Compound & Case & Theory & Remark & Initial-state contribution to the O 1s binding energy shift from the average over O atoms in the defect-free film [eV] & Initial-state oxygen 1s core-electron binding energy minus that of the same atom without the defect [eV] \\
\hline
indium zinc oxide (amorphous, 1 In per 3 Zn) & O atom (bonded to 4 Zn; 3.92 Å from the defect) at interstitial H (charge +1; as a hydroxyl; nearest metals Zn at 2.3 Å, Zn at 2.4 Å, In at 2.6 Å, In at 2.8 Å and In at 2.9 Å) & r2SCAN meta-GGA & not checked against measurements; a learned potential made the glass; without the cell's charged background, about 0.2 eV higher per unit of positive charge; with the core hole its sign may differ & 0.25 & 0.02 \\
indium gallium oxide (amorphous, 1 In per 5 Ga) & O atom (bonded to 3 Ga; 2.52 Å from the defect) at an O vacancy (charge +2; the missing O was bonded to 2 In and 2 Ga; nearest metals Ga at 1.7 Å, Ga at 2.2 Å, In at 2.5 Å, In at 2.9 Å and Ga at 3.1 Å) & r2SCAN meta-GGA & not checked against measurements; a learned potential made the glass; includes a lasting rearrangement of the glass; without the cell's charged background, about 0.2 eV higher per unit of positive charge; with the core hole its sign may differ & 0.34 & 0.09 \\
amorphous In-Ga-Zn oxide (In:Ga:Zn = 4:1:1) & O atom (bonded to 1 In, 1 Ga and 1 Zn; to 2 In, 1 Ga and 1 Zn without the defect; 2.66 Å from the defect) at an O vacancy holding one H (charge -1; as H on metal; the missing O was bonded to 3 In; nearest metals In at 1.4 Å, In at 2.2 Å, In at 2.6 Å, In at 3.6 Å and Ga at 3.8 Å) & r2SCAN meta-GGA & not checked against measurements; a learned potential made the glass; metals trap two of the electrons, and in HSE06 such forms are almost never as stable as charge +1; includes a lasting rearrangement of the glass; without the cell's charged background, about 0.2 eV higher per unit of positive charge; with the core hole its sign may differ & -0.62 & -0.54 \\
gallium zinc oxide (amorphous, 1 Ga per 1 Zn) & O atom (bonded to 2 Ga and 1 Zn; 4.00 Å from the defect) at interstitial H (charge -1; as a hydroxyl; nearest metals Zn at 2.4 Å, Zn at 2.5 Å, Ga at 2.6 Å, Zn at 2.7 Å and Ga at 2.9 Å) & r2SCAN meta-GGA & not checked against measurements; a learned potential made the glass; metals trap two of the electrons; without the cell's charged background, about 0.2 eV higher per unit of positive charge; with the core hole its sign may differ & 0.05 & 0.13 \\
indium gallium oxide (amorphous, 3 In per 1 Ga) & O atom (bonded to 3 In and 1 Ga; 3.64 Å from the defect) at interstitial H (charge -1; as H on metal; nearest metals In at 2.0 Å, In at 2.1 Å, In at 2.1 Å, In at 2.4 Å and In at 4.0 Å) & r2SCAN meta-GGA & not checked against measurements; a learned potential made the glass; usually not the lowest form at this charge; without the cell's charged background, about 0.2 eV higher per unit of positive charge; with the core hole its sign may differ & 0.14 & 0.09 \\
amorphous Ga-Zn oxide (Ga:Zn = 1:2) & O atom (bonded to 1 Ga and 3 Zn; 2.98 Å from the defect) at an O vacancy holding one H (charge +1; as H on metal; the missing O was bonded to 4 Zn; nearest metals Zn at 1.7 Å, Zn at 1.9 Å, Zn at 2.1 Å, Zn at 2.4 Å and Zn at 3.4 Å) & r2SCAN meta-GGA & not checked against measurements; a learned potential made the glass; without the cell's charged background, about 0.2 eV higher per unit of positive charge; with the core hole its sign may differ & 0.40 & -0.04 \\
indium gallium oxide (amorphous, 2 In per 1 Ga) & O atom (bonded to 3 In and 1 Ga; 3.31 Å from the defect) at interstitial H (charge -1; as H on metal; nearest metals Ga at 1.7 Å, In at 1.9 Å, In at 2.9 Å, In at 3.2 Å and Ga at 3.6 Å) & r2SCAN meta-GGA & not checked against measurements; a learned potential made the glass; usually not the lowest form at this charge; without the cell's charged background, about 0.2 eV higher per unit of positive charge; with the core hole its sign may differ & 0.06 & 0.02 \\
indium gallium oxide (amorphous, 1 In per 2 Ga) & O atom (bonded to 1 In and 2 Ga; 3.60 Å from the defect) at an O vacancy (charge +2; the missing O was bonded to 2 In and 1 Ga; nearest metals In at 1.6 Å, Ga at 2.6 Å, In at 2.6 Å, Ga at 3.1 Å and Ga at 3.6 Å) & r2SCAN meta-GGA & not checked against measurements; a learned potential made the glass; includes a lasting rearrangement of the glass; without the cell's charged background, about 0.2 eV higher per unit of positive charge; with the core hole its sign may differ & -0.75 & -0.08 \\